Crystal, Symmetry, System, Functional, Result
BiNi2Sc2Sb, R3m, "neutral Sb antisite on the Sc site (10-fold site), 24 atoms per supercell", LAK, calculated largest eigenvalue gap in the neighborhood of the Fermi level 0.398 eV; calculated energy gap between occupied and unoccupied states 0.398 eV
pyrite-type GeN2, Pa-3, "As substituting for N, 6.25% As", hybrid DFT (HSE06), a-axis length 4.781 Å; average distance from the dopant atom to the nearest neighboring atom 1.769 Å; lattice volume change on a per-atom basis 8.188 %
SnAlV6, Pm-3, "Ge-for-Al substitution, 1 of 4 replaced", SOGGA, density of states N(E) averaged over approximately E_F ± 0.4 eV 1.388 states/eV per atom; degree of spin polarisation around E_F -5.00 %; net spin magnetisation per cell 3.512 μ_B; highest spin magnetic moment among all atomic sites 0.126 μ_B
GeSi4C2, Cm, "neutral H in an interstitial position, 42 atoms per supercell", DFT (r2SCAN), greatest distance moved by any host atom 0.146 Å